DFT results

Crystal & Symmetry & System & Method & Theoretical band gap [eV] \\
\hline
Ca3Al2N4 & C2/c & - & GGA-PBEsol & 2.5 \\
TaWCSi & C2/m & +1.2% biaxial strain in the (001) plane & GGA-PBE & 0.0 \\
KLaO₆Ti₂ & P4/mmm & - & GW (G0W0 from PBEsol) & 3.4 \\
Re2Se3S & - & sheet & HSE & 2.0 \\